First-principles data

DFT-r2SCAN run on Cd₂Pd₂MgBa [P3̄m1] finished: E_f = -0.5 eV/atom
AM05 run on In₃RhSc₃Si₂ [P6̄2m] finished: E_f = -0.6 eV/atom
DFT (LDA) run on AlAgZr [P6̄m2] finished: E_f = -0.4 eV/atom
WC run on FeCoSi4 [I422] (remark: doubtful: it includes the strain energy of another functional's geometry) finished: E_f = -0.4 eV/atom
DFT-r2SCAN run on Cr₄NbZr [F4̄3m] finished: E_f = 0.2 eV/atom
SevenNet-l3i5 (machine-learned potential) run on Rh₂Cr [P6₃/mmc] finished: E_f = -0.1 eV/atom
SOGGA11 run on SnIrSe [P2₁/c] (remark: doubtful: it includes the strain energy of another functional's geometry) finished: E_f = -0.5 eV/atom
r²SCAN+D3(BJ) run on ordered Cs₀.₅Rb₀.₅Te [Pmc2₁] (remark: doubtful: it includes the strain energy of another functional's geometry) finished: E_f = -1.1 eV/atom
PBEsol+D3(BJ) run on BiCu₂KCl₆ [R3̄] (remark: doubtful: it relaxed to a cell whose proportions differ from the given one's by over 8%) finished: E_f = -1.0 eV/atom
DFT-HSE06 run on Ti₄AsInN₂ [P6̄m2] (remark: doubtful: it includes the strain energy of another functional's geometry) finished: E_f = -1.3 eV/atom
DFT (LDA) run on CsLiHgTe2 [I-4m2] finished: E_f = -0.8 eV/atom
DFT-PBEsol run on TaRu3AlZn [I4/mmm] finished: E_f = -0.4 eV/atom
DFT (LDA) run on ordered Sr₀.₅Ca₀.₅Te [R3̄m] finished: E_f = -1.8 eV/atom
DFT-r2SCAN run on Bi₃Au₆Te₂Se [Cm] finished: E_f = 0.0 eV/atom
DFT-HSE06 run on Pd₂CaGeSi [I4mm] (remark: doubtful: it includes the strain energy of another functional's geometry) finished: E_f = -0.8 eV/atom
DFT-HSE06 run on AlPtY [P6̄2m] finished: E_f = -1.3 eV/atom
rVV10 run on ordered ReS₀.₇₅Se₁.₂₅ [P3m1] finished: E_f = -0.1 eV/atom
DFT-r2SCAN run on ZrBaAs₂O₈ [C2/m] finished: E_f = -2.4 eV/atom
DFT-r2SCAN run on Al₂Zn₂Se₅ [P3̄m1] (remark: doubtful: it includes the strain energy of another functional's geometry) finished: E_f = -0.8 eV/atom
DFT-HSE06 run on Na2AgAsO4 [I-4] finished: E_f = -1.4 eV/atom
DFT-r2SCAN run on InZnBa₂ [P4/mmm] finished: E_f = -0.3 eV/atom
DFT-PBEsol run on SnTiHfO₆ [P312] finished: E_f = -2.7 eV/atom
PET-MAD-S 1.6 (machine-learned potential) run on YGaInP₃ [P6₃mc] finished: E_f = -0.6 eV/atom
SCAN run on ordered MnSb₀.₂As₀.₈ [Immm] (remark: doubtful: it includes the strain energy of another functional's geometry) finished: E_f = -0.3 eV/atom